formula  system  functional  remark  energy relative to the bulk rutile (P42/mnm) phase and free HCl and H2O at 0 K [meV per cation]  energy of the crystal that it was cut from relative to the bulk rutile (P42/mnm) phase [meV per cation]
a free-standing (100) film of 6 cation layers cut from brookite (Pbca) TiO2  indexed on a 9.2 × 5.4 × 5.1 Å cell, with 1 × (O replaced by 2 Cl) on each face per 28 Å² cell  PBEsol on r2SCAN+rVV10 geometries  not checked against measurements; these methods wrongly put other TiO2 phases below rutile  144.1  -41.9